Computed values

Within r2SCAN on HSE06 geometries, a vacant N site paired with Be substituting for Al in AlN (charge +1, spin 1/2, about Cs symmetry, nucleus: Al with 4 N at 1.88 to 1.91 Å, 3.11 Å from the atom with the most spin) (remark: the isotropic part lacks core polarization) is found to have an a_iso(²⁷Al) of 7.55 MHz and a ²⁷Al dipolar hyperfine coupling b (A∥ = a_iso + 2b) of 0.30 MHz.

Within DD-PBE0 on HSE06 geometries, a vacant Al site paired with Hf substituting for Al in alpha-Al2O3 (charge 0, spin 1, about C1 symmetry, nucleus: Al with 6 O at 1.83 to 1.96 Å, 1.88 Å from the atom with the most spin) (remark: the isotropic part lacks core polarization) is found to have an a_iso(²⁷Al) of -9.99 MHz and a ²⁷Al dipolar hyperfine coupling b (A∥ = a_iso + 2b) of 0.71 MHz.